Crystal  System  Functional  Remark  Result
InGaZnO4 in the amorphous state  Ga atom (bonded to 5 O; 3.66 Å from the defect) at interstitial H (charge +1; as a hydroxyl; nearest metals Zn at 2.2 Å, In at 2.6 Å, Ga at 2.7 Å, In at 2.8 Å and Ga at 2.9 Å)  LAK on r²SCAN geometries  such values missed their lab check; a learned potential made the glass  quadrupole coupling C_Q of ⁷¹Ga 18.5 MHz
(2×1)-reconstructed silicon (100) surface with one chlorine atom bonded to each dimer atom  one impact of a neutral 25 eV Ar atom, incident along the normal, aimed at a point 0.1 Å from the highest Si atom, on a line that passes 0.75 Å from Cl 1.9 Å above the top and 0.10 Å from Si at the top, slab at 0 K, depths below the host's highest atom, negative above it  r²SCAN molecular dynamics  one trajectory, not a mean  kinetic energy of the slab (at 1.2 fs) 0.00 eV; kinetic energy of the slab (at 7.1 fs) 0.00 eV; kinetic energy of the slab (at 13 fs) 0.02 eV; kinetic energy of the slab (at 19.3 fs) 0.61 eV; kinetic energy of the slab (at 23.8 fs) 3.60 eV; kinetic energy of the slab (at 29.6 fs) 11.07 eV